First-principles data

Crystal & Space group & Case & Functional & Remark & Migration volume (positive if pressure raises the barrier) [Å³] & Slope of the migration barrier with tensile biaxial strain in the (001) plane (minimum over orientations) [meV/%] & Slope of the migration barrier with tensile biaxial strain in the (001) plane (maximum over orientations) [meV/%] & Slope of the migration barrier with tensile strain under uniaxial stress along [110] (minimum over orientations) [meV/%] & Slope of the migration barrier with tensile strain under uniaxial stress along [110] (maximum over orientations) [meV/%] \\
\hline
BN & F-43m & P migration by the interstitial mechanism, path: the lowest for long-range travel, charge +1 & HSE06 & a rival form or path lies close; not checked against measurements & 1.5 & -178 & 176 & -90 & 209 \\